| crystal | symmetry | system | theory | remark | result | measured |
|---|---|---|---|---|---|---|
| W5Si3-type pentavanadium trisilicide | - | - | DFT (r2SCAN) | - | unit cell dimension a 9.352 Å; c 4.695 Å; ρ 5.483 g/cc; average nearest-neighbor distance 2.440 Å; minimum atomic pair distance r_min 2.348 Å | a = 9.428, c = 4.755 Å (tetragonal), density 5.32 g/cm³ (tetragonal, calculated from X-ray cell) |
| Ga6Al2NP7 | Pm | neutral Ga vacancy (site 6 of 6), 32-atom cell | hybrid DFT (HSE06) | - | computed largest energy gap near the Fermi level 1.217 eV; computed energy of the lowest unoccupied state relative to the highest occupied state 0.000 eV | - |
| Cu5Si10Ge2P13 | Cm | near configuration | hybrid DFT (HSE06) | doubtful: it includes the strain energy of another functional's geometry | pair association energy (negative favors association) -1.099 eV | - |
| FrZnAs | P-6m2 | Ag_Zn center, 1-in-12 replacement | hybrid DFT (HSE06) | - | computed largest energy gap near the Fermi level 0.490 eV; computed energy of the lowest unoccupied state relative to the highest occupied state 0.000 eV | - |
| MnFe2Co9 | P4/mmm | - | DFT (r2SCAN) | - | formation energy per atom -0.01 eV/atom | - |
| CaMnRhP2 | I-4m2 | neutral Mn-on-P antisite, 25-atom cell | N12 | - | density of states N(E) averaged over approximately EF ± 0.4 eV 0.835 states/eV per atom; electron spin polarization in an energy window around EF -23.81 %; total spin moment ms of the cell 9.315 μ_B; maximum local spin moment 2.499 μ_B | - |
| Sc3NiZn2(010) | Cmmm | t_film = 6.9 Å | WC | doubtful: it includes the strain energy of another functional's geometry | E_surf 1.53 J/m² | - |
| PtPdTe3Se | - | neutral V_Te center (site 1 of 3) in a sheet, 24-atom simulation cell | r²SCAN+rVV10 | doubtful | workfunction 5.51 eV | - |
| sodalite-type tetracalcium trialuminate | - | C_Al center, 1-in-12 replacement | DFT (PBEsol) | - | computed largest energy gap near the Fermi level 3.845 eV; computed energy of the lowest unoccupied state relative to the highest occupied state 0.000 eV | - |
| Si6Ge5Sn | Pm | neutral V_Si center (site 1 of 6), 24 atoms per supercell, pure elements as reference | DFT (r2SCAN) | - | formation energy 2.79 eV | - |
| Y2Ag2Mg2Ga | Cm | - | DFT (r2SCAN) | - | transverse elastic wave velocity in the polycrystal 2.242 km s⁻¹; elastic Debye temperature θD 266.9 K | - |
| ZnNi2Se4 | I41/amd | In_Zn center, 1-in-4 replacement | rev-vdW-DF2 | - | density of states N(E) averaged over approximately EF ± 0.4 eV 0.626 states/eV per atom | - |
| Pt2B | P63/mmc | Li_Pt center, doped with 6.25% lithium | TM | - | density of states N(E) averaged over approximately EF ± 0.4 eV 0.445 states/eV per atom | - |
| ZrCrB(001) | P4/nmm | t_film = 13.4 Å | rev-vdW-DF2 | - | density of states N(E) averaged over approximately EF ± 0.2 eV 0.741 states/eV per atom | - |
| Ta2Zn3Al3 | Pmmm | neutral Al_Ta center, 32-atom simulation cell | DFT (PBEsol) | - | density of states N(E) averaged over approximately EF ± 0.4 eV 0.318 states/eV per atom | - |
| SrAu2ZnGa | I-4m2 | (100) surface, 10.7 Å film | DFT (r2SCAN) | - | E_surf 0.93 J/m² | - |
| AlB3N3As | Pm | S_N center (site 3 of 3), 1-in-12 replacement | DFT (r2SCAN) | - | unit cell dimension a 5.064 Å; unit-cell edge length b 2.762 Å; c 6.090 Å; average distance from the impurity site to the 3 nearest atoms 1.827 Å; relative variation of the volume per atom 3.246 % | - |
| Ta3WRu2 | Imma | - | HISS | - | computed band gap Eg 0.00 eV | - |
| ZnAl | P4/nmm | - | hybrid DFT (HSE06) | - | computed band gap Eg 0.00 eV | - |
| TiVN | P4/nmm | (100) surface, 6.0 Å film | rVV10 | doubtful: it includes the strain energy of another functional's geometry | E_surf 2.96 J/m² | - |
| InBi3S2SeTe3 | Imm2 | - | DFT (PBEsol) | - | V/N 27.9 A^3/atom | - |
| Sr3Ti2AlO9 | P-3m1 | neutral V_Ti center, 45-atom simulation cell | DFT (PBEsol) | - | density of states N(E) averaged over approximately EF ± 0.4 eV 0.661 states/eV per atom | - |
| hexagonal BaTiO3 | P63/mmc | Ag substituting for Ti (site 1 of 2), 1 in 6 | DFT (r2SCAN) | doubtful: the cell's symmetry or starting geometry may have kept it from a lower structure | computed largest energy gap near the Fermi level 1.429 eV; computed energy of the lowest unoccupied state relative to the highest occupied state 0.000 eV | undoped BaTiO3 (P4mm): band gap 3.15 eV |
| Sc3Zn7Ga2 | C2/m | - | hybrid DFT (HSE06) | - | density of states N(E) averaged over approximately EF ± 0.4 eV 0.476 states/eV per atom | - |